DFT results

| Formula | Space group | Functional | E above hull [meV/atom] | Crystal binding energy relative to isolated atoms [eV atom⁻¹] | Density [g/cm3] | E_form (SOC) [eV atom⁻¹] |
|---|---|---|---|---|---|---|
| Sr2HgNpS5 | Cmc21 | r2SCAN+rVV10 | 16 | 4.54 | 5.83 | -1.775 |